When Gd5Y3O12 (#5) is calculated with r2SCAN, the frequency of the lowest Γ-point optical mode is 83 cm⁻¹.